DFT results

At the r2SCAN level, BaAg3Sn in I4mm, no. 107 shows a total magnetic moment per atom of 0.00 Bohr magnetons per atom.
According to r2SCAN+rVV10, AgScS2 in Pbcn has a total magnetic moment per atom of 0.00 Bohr magnetons per atom.
At the HSE06 level, CaGeSiO5 in C2/c, no. 15 shows a total magnetic moment per atom of 0.00 Bohr magnetons per atom.
According to r2SCAN, TiZnAl2 in I-4m2 (remark: the magnetic order is undecided) has a total magnetic moment per atom of 0.00 Bohr magnetons per atom.
According to r2SCAN, LaBiO2Se in I4mm, no. 107 has a total magnetic moment per atom of 0.00 Bohr magnetons per atom.
According to r2SCAN, BaAuH3 in Pm-3m has a total magnetic moment per atom of 0.00 Bohr magnetons per atom.
According to r2SCAN+rVV10, ThTiBr8 in Cm, no. 8 has a total magnetic moment per atom of 0.00 Bohr magnetons per atom.
At the PBE level, CaCo2Ge2 in I4/mmm, no. 139 shows a total magnetic moment per atom of 0.00 Bohr magnetons per atom.
According to r2SCAN, NiRu2Be2Ge in P-3m1, no. 164 has a total magnetic moment per atom of 0.00 Bohr magnetons per atom.
At the r2SCAN level, YAgSn2 in P4/mmm, no. 123 shows a total magnetic moment per atom of 0.00 Bohr magnetons per atom.
At the HSE06 level, KZnSb in P6_3/mmc, no. 194 shows a total magnetic moment per atom of 0.00 Bohr magnetons per atom.
At the r2SCAN+rVV10 level, ZnHfN2 in R-3m, no. 166 shows a total magnetic moment per atom of 0.00 Bohr magnetons per atom.
According to r2SCAN, Ba2CdAs2 in Cmc21 has a total magnetic moment per atom of 0.00 Bohr magnetons per atom.
According to r2SCAN, Mo2GaC MAX phase in P63/mmc has a total magnetic moment per atom of 0.00 Bohr magnetons per atom.
At the r2SCAN+rVV10 level, defect chalcopyrite cadmium thiogallate shows a total magnetic moment per atom of 0.00 Bohr magnetons per atom.
At the HSE06 level, Ba2BiPaO6 in P21/c shows a total magnetic moment per atom of 0.00 Bohr magnetons per atom.
According to PBEsol, ScZrRhZn in F-43m, no. 216 has a total magnetic moment per atom of 0.00 Bohr magnetons per atom.
At the r2SCAN level, SrPbAlNbO6 in P4_2/mmc, no. 131 shows a total magnetic moment per atom of 0.00 Bohr magnetons per atom.
At the r2SCAN+rVV10 level, LaIrPtSi2 in I-4m2 shows a total magnetic moment per atom of 0.00 Bohr magnetons per atom.
According to r2SCAN, BaAu4Sb2 in R-3m has a total magnetic moment per atom of 0.00 Bohr magnetons per atom.
At the r2SCAN+rVV10 level, Pb4SCl6 in Imm2, no. 44 shows a total magnetic moment per atom of 0.00 Bohr magnetons per atom.
At the r2SCAN level, Li2In3 in P4/nmm, no. 129 shows a total magnetic moment per atom of 0.00 Bohr magnetons per atom.
According to r2SCAN+rVV10, Sr2(O2)(OH)2 in C2/m, no. 12 has a total magnetic moment per atom of 0.00 Bohr magnetons per atom.
At the r2SCAN+rVV10 level, Lu3As2Te in Immm, no. 71 shows a total magnetic moment per atom of 0.00 Bohr magnetons per atom.